ZrLaTe<sub>3</sub>(1 0 0) slab (space group C2/m), 12.6 Å thick layer by HSE12s -> calculated electronic band gap 0.0 eV
In4AlN5 (space group Cm), (010) surface, 3.4 Å film by r²SCAN+D3(BJ) (remark: doubtful: the cells may differ in a second way, such as a distortion that only some of them made, so their differences needn't come from the stated change) -> electron affinity (EA) 3.9 eV
Ir<sub>5</sub>Ti<sub>6</sub>(0 1 0) slab (space group Cmmm), 6.3 Å thick layer by PET-OMat-S (machine-learned potential) -> surface energy per unit area 1.9 J/m²
GaZnMg (space group P-6m2), In<sub>Zn</sub> center, substitution level 1/12 by DFT (r2SCAN) -> density of states N(E) averaged over approximately E<sub>F</sub> ± 0.4 eV 0.263 states/eV per atom
NiCu<sub>2</sub>O<sub>3</sub>(0 1 0) slab (space group Pmmn), 4.7 Å thick layer by DFT (r2SCAN) (remark: not the ground state; doubtful) -> maximum spin magnetic moment on a single atom 1.176 μ_B
Cs<sub>2</sub>NH<sub>5</sub>(0 1 0) slab (space group Cm), 8.8 Å thick layer by sX-LDA -> electron affinity (EA) 0.7 eV
Zn<sub>2</sub>Au<sub>2</sub>Mg<sub>3</sub> (space group Cmmm) by DFT (r2SCAN) (remark: doubtful) -> density of states N(E) averaged over approximately E<sub>F</sub> ± 0.4 eV 0.253 states/eV per atom
ScAl5N6 (space group P3m1), Ge substituting for Al (site 1 of 5), 1 in 20 by Hartree-Fock -> net spin magnetisation per cell 1 μ_B, maximum spin magnetic moment on a single atom 0.069 μ_B
HfTaS2Te2 (space group P3m1), neutral Hf-on-Ta antisite, 24-atom cell, from the pure elements by N12 (remark: doubtful: it includes the strain energy of another functional's geometry) -> energy of formation -1.7 eV
Ru<sub>4</sub>VHf<sub>5</sub>(1 1 0) slab (space group P4/mmm), 6.8 Å thick layer by PET-OMat-S (machine-learned potential) -> surface energy per unit area 2.0 J/m²
CuNi<sub>3</sub>Ti<sub>2</sub> (space group P-3m1) by AM05 -> density of states N(E) averaged over approximately E<sub>F</sub> ± 0.4 eV 0.894 states/eV per atom
La2Zn4Ga3Sn (space group P-4m2) by DFT (r2SCAN) -> a-axis lattice constant 4.379 Å, c-axis length 10.63 Å
Ca2Ag6Zn (space group P-3m1), (0001) surface, 12.1 Å film by DFT-PBEsol (remark: doubtful) -> density of states N(E) averaged over approximately E<sub>F</sub> ± 0.2 eV 0.323 states/eV per atom
Cu<sub>2</sub>GdSi<sub>2</sub>(1 0 0) slab (space group I4/mmm), 7.9 Å thick layer by DFT-PBEsol (remark: doubtful) -> density of states N(E) averaged over approximately E<sub>F</sub> ± 0.2 eV 0.564 states/eV per atom
rubidium tetrachlorochromate(II) (Rb<sub>2</sub>CrCl<sub>4</sub>) (space group I4/mmm), (1 0 0) surface plane, 12.4 Å thick layer by DFT (r2SCAN) -> work function Φ 3.5 eV
ReWTaS<sub>6</sub> (space group Cm) by rVV10 -> CBM effective mass 1.01 m_e
Sn<sub>2</sub>Ta(1 0 0) slab (space group Fddd), 4.2 Å thick layer by hybrid DFT (HSE06) (remark: doubtful: it includes the strain energy of another functional's geometry) -> surface energy per unit area 1.5 J/m²
Ag2SbTe2Se (space group Cm) by hybrid DFT (HSE06) -> density of states N(E) averaged over approximately E<sub>F</sub> ± 0.4 eV 0.530 states/eV per atom
D019 SnNi<sub>3</sub>, Y<sub>Sn</sub> center, substitution level 1/6 by r²SCAN+SOC -> density of states N(E) averaged over approximately E<sub>F</sub> ± 0.4 eV 0.836 states/eV per atom
UCs<sub>2</sub>I<sub>6</sub> (space group Fm-3m) by PET-OMat-S (machine-learned potential) -> cell volume per atom 51 Å3/atom
Ge5Si (space group C2), neutral Si vacancy, 48-atom cell, Si-rich by AM05 (remark: doubtful: it includes the strain energy of another functional's geometry) -> energy of formation 1.8 eV
MgIn8, (001) film, about 10 Å thick by DFT (r2SCAN) -> work function Φ 4.0 eV
Zn<sub>4</sub>Ag<sub>3</sub>Rh (space group P4/mmm) by DFT-PBEsol -> density of states N(E) averaged over approximately E<sub>F</sub> ± 0.4 eV 0.255 states/eV per atom
Ti3Mn3Cr2 (space group R-3m) by optB88-vdW -> density of states N(E) averaged over approximately E<sub>F</sub> ± 0.4 eV 0.972 states/eV per atom